First-principles data

With r2SCAN+rVV10, we obtain for Fr2LiSbCl6 (#225) a volume of 29 Å³ per atom.
Calculations on Ti4VRh3 (#139) with r²SCAN yield a field gradient Vzz (Ti) of 0.32 ×10²¹ V/m², a field gradient's asymmetry (Ti) of 0.61, a quadrupole coupling size (Ti) of 1.93 MHz, a highest NQR line (Ti) of 0.398 MHz, a field gradient Vzz (V) of 1.17 ×10²¹ V/m² and a field gradient's asymmetry (V) of 0.00.
With r2SCAN+rVV10, we obtain for Tl2Y2PaS6 (C2/m) a computed band gap of 0.7 eV.
Calculations on Ca5SnSe6 (#12) with r2SCAN+rVV10 yield a distance to the next valence band of 0.78 eV.
Calculations on NiBi3 (Im-3) with r2SCAN+rVV10 yield a colour CIELAB (L*) of 83, a colour CIELAB (a*) of 0.00, a colour CIELAB (b*) of 4 and a colour CIELAB (C*) of 4.
With r2SCAN+rVV10, we obtain for Ag4CuCl8 (#12) a volume of 23 Å³ per atom.
With r2SCAN+U, we obtain for Bi2MnScO6 (C2/c) a sizes of spin moments (with spin-orbit coupling, Mn) of 3.34 μB.
With r²SCAN, we obtain for Pd5Pt6Bi (Immm) an interband ε2 (0.5 eV) of 186, an interband ε2 (0.75 eV) of 86, an interband ε2 (1 eV) of 53, an interband ε2 (1.25 eV) of 42, an interband ε2 (1.5 eV) of 32 and an interband ε2 (2 eV) of 22.
Calculations on RbMnPuCl6 (P-31c) with HSE06 yield a sizes of the largest moments within atomic spheres (Pu) of 4.71 μB and a sizes of the largest moments within atomic spheres (Mn) of 4.51 μB.
With r²SCAN, we obtain for IrAu2Zn8 (Immm) a formation energy of -0.2 eV per atom.
With r²SCAN, we obtain for Li3HoSb2 (#164) an interband onset of 1.17 eV, a sunlight absorbed by an opaque piece of 59 %, a daylight through a 10 nm film of 30 %, a width of hyperbolic range of 0.00 eV and a mean interband ε2 from 800 to 2500 nm of 1.9.
With r²SCAN, we obtain for RaAg6F12 (R-3m) a field gradient Vzz (Ag) of -5.40 ×10²¹ V/m², a field gradient's asymmetry (Ag) of 0.74, a field gradient Vzz (Ra) of 19.7 ×10²¹ V/m² and a field gradient's asymmetry (Ra) of 0.01.
Calculations on LiVI4 (#2) with HSE06 yield a computed least direct gap of 1.65 eV and a computed band gap with spin-orbit coupling of 1.10 eV.
With r²SCAN, we obtain for Sc2Ti3TaN6 (#12) a unscreened plasma energy of free electrons of 5.26 eV, a least unscreened plasma energy over polarisations of 4.41 eV, a lowest plasmon of 2.70 eV, a width of clear window above plasmon of 0.00 eV, a plasmonic quality −ε1/ε2 at 633 nm of 2.8 and a sunlight absorbed by an opaque piece of 27 %.
Calculations on C16H14N2O (P-1) with r2SCAN+rVV10 yield a nearest neighbours (H–N) of 1.02 Å, a nearest neighbours (C–H) of 1.08 Å, a nearest neighbours (C–O) of 1.22 Å, a nearest neighbours (C–N) of 1.37 Å and a nearest neighbours (C–C) of 1.38 Å.
With r²SCAN, we obtain for Sc8Fe2Rh (#12) a volume of 21 Å³ per atom.
With r2SCAN+U, we obtain for Co3V2O8 (#36) a magnetisation of 0.73 T.
With r²SCAN, we obtain for V6CoNi (#200) (remark: metallic, and in good metals electrons carry most of the heat) a bulk over shear modulus of 2.02, a longitudinal sound speed of 7.20 km/s, a transverse sound speed of 3.93 km/s, a mean sound speed of 4.38 km/s, a Debye temperature of 564 K and a minimum lattice thermal conductivity of 1.6 W/(m K).
Calculations on ZrTaMnRu (#99) with r²SCAN yield a computed band gap with spin-orbit coupling of 0.00 eV.
Calculations on YRhIn (P-62m) with r²SCAN yield a resistivity times mean free path along worst axis of 25.8 ×10⁻¹⁶ Ω m².
Calculations on TiNiPdZn (#119) with r²SCAN yield a resistivity times mean free path along worst axis of 51.7 ×10⁻¹⁶ Ω m².
Calculations on Rh2PtInB (#123) with r²SCAN yield a shear modulus of 75.5 GPa, a Young's modulus of 202 GPa, a Poisson ratio of 0.34, a density of 12.3 g/cm³, a hydrostatic bulk modulus of 211 GPa and a universal anisotropy index of 0.86.
Calculations on Rb3Mn2Cl2F5 (#139) with r2SCAN+U yield an electrons per atom (filled shells, F 2p) of 5.8 and a band centre from the valence band top (filled shells, F 2p) of -3.51 eV.
With r2SCAN+U, we obtain for Rb2BaPu2O7 (#139) a magnetic moment of 0.0 μB per atom.